Formula  Symmetry  System  Functional  Result
Pt₃Al₂  P6₃/mmc  -  PET-OMat-S (machine-learned potential)  V/N 16.9 Å³/atom
Sc₃NiAl₃Si₂  P6̄2m  (101̄0) face, 11.3 Å film  PET-OMat-S (machine-learned potential)  surface energy σ 1.35 J/m2
NbW₃  P4₂/mmc  neutral Nb-site vacancy (VNb), 32-atom cell, Nb-rich  PBEsol  defect formation enthalpy ΔHf 3.19 eV
wurtzite MgSe  P63mc  C substituting for Se, 1 in 24  mBEEF  net spin magnetisation per cell 1.998 μ_B
ReCl₂Br₂  Immm  Se-for-Cl substitution (SeCl), 1 in 12  rVV10  calculated ε(lowest unoccupied) − ε(highest occupied) 0.054 eV
TiSi₄C₅  I4̄  neutral Ti-site vacancy (VTi), 40-atom cell, from the pure elements  MACE-MPA-0 (machine-learned potential)  defect formation enthalpy ΔHf 4.98 eV
La₄YSe₅  I4/mmm  (110) face, 8.9 Å film  r2SCAN  workfunction 2.22 eV
Mg₅Sc₄  I4/mmm  In-for-Mg substitution (InMg) (next to 8 Mg and 4 Sc), 20% In  PBEsol  N(E) within ~0.4 eV of EF 0.931 states/eV per atom